orthorhombic RbTlF2 [#26] | r2SCAN | m_e*: 0.47 m_0
monoclinic Fe2ZrI8 [#12] | r2SCAN+U+rVV10 | m_e*: 19.00 m_0
Rb3Na(SeO3)2 [P-3m1] | r2SCAN | m_e*: 1.50 m_0
monoclinic Rb3CeU2S6 [#12] | r2SCAN+rVV10 | m_e*: 0.38 m_0
monoclinic Ag2(NH3)(N5)2 [#14] | r2SCAN | m_e*: 15.00 m_0
orthorhombic BaP [#61] | r2SCAN+rVV10 | m_e*: 0.69 m_0
Gd3VO7 [C2221] | r2SCAN | m_e*: 2.00 m_0
orthorhombic La2AgGaS5 [#36] | r2SCAN | m_e*: 0.64 m_0
tetragonal gadolinium pyrogermanate [#92] | r2SCAN | m_e*: 0.49 m_0
triclinic C36H34N4O4 [#2] | r2SCAN+rVV10 | m_e*: 33.00 m_0
MnIn2SeS3 [P1] | r2SCAN+rVV10 | m_e*: 0.29 m_0
monoclinic Na2Bi(AsO4)(CO3) [#11] | r2SCAN | m_e*: 1.00 m_0
tetragonal Ca4SiP4 [#137] | r2SCAN | m_e*: 0.66 m_0
orthorhombic Sr2CeZnS5 [#36] | r2SCAN | m_e*: 37.00 m_0
Y3Mn2Sb3O14 [R-3m] | r2SCAN+U | m_e*: 0.42 m_0
monoclinic Ag2Mo3Te3O16 [#5] | r2SCAN | m_e*: 2.40 m_0